C vacancy near the interface of SiO2 on the polar faces of 4H-SiC (model 3), z = 0.7 Å on the 4H-SiC side of interface 2 (C-face (000-1) 4H-SiC against SiO2), bonded to 4 Si atoms by HSE06 hybrid DFT (remark: one site in one model; a metastable level; the defect moves or rebonds away from this site; not converged with the cell's size; this method missed its lab check) -> +2/+1 trap level above the valence band edge of 4H-SiC 2.83 eV, E_C − E(+2/+1) for 4H-SiC 0.30 eV, ε(+2/+1) − E_VBM, a-SiO2 5.48 eV, conduction band minimum of amorphous SiO2 minus the (+2/+1) charge transition level 2.00 eV